Calculations on lanthanum iron fluoride (LaFeF6) (space group Fm-3m, #225) ((110) plane strained biaxially by +1.6%) with PBEsol+U yield a net magnetization of 0.62 μB/atom.

With PBEsol, we obtain for iron nitride (FeN2) (space group Pnnm, #58) (constrained to the RuN2 lattice) a net magnetization of 0.53 μB/atom.

Calculations on calcium iron arsenide (CaFe2As2) (space group P-3m1, #164) with r2SCAN+SOC (remark: not the ground state) yield a net magnetization of 1.23 μB/atom.

With PBEsol, we obtain for intermetallic MgTaCo2 (space group P4/mmm, #123) ((001) plane strained biaxially by -0.8%) a net magnetization of 0.14 μB/atom.

With LDA, we obtain for manganese antimonide (MnSb2) (space group I4/mcm, #140) a net magnetization of 0.97 μB/atom.

Calculations on dysprosium manganese oxide (DyMn2O6) (space group P-31m, #162) with HISS yield a net magnetization of 0.00 μB/atom.

Calculations on Ta3W6NbCo2 (space group Immm) with rVV10 yield a net magnetization of 0.23 μB/atom.

Calculations on intermetallic YMnCo4 (space group F-43m, #216) with r²SCAN yield a net magnetization of 1.71 μB/atom.

With SCAN, we obtain for chromium carbide (CrC2) (space group P6/mmm, #191) (constrained to the CrB2 lattice) a net magnetization of 0.84 μB/atom.

With LDA, we obtain for ordered MnS0.75Se0.25 (space group Cm, #8) (constrained to the Cd4S3Se lattice) a net magnetization of 2.50 μB/atom.

Calculations on potassium gold cobalt oxide (K2AuCoO4) (space group Pm, #6) with r2SCAN+rVV10 yield a net magnetization of 0.00 μB/atom.

Calculations on MnPd7 (space group Fm-3m) (on the lattice of MnFe7) with r²SCAN (remark: doubtful: two programs disagree under PBEsol) yield a net magnetization of 0.74 μB/atom.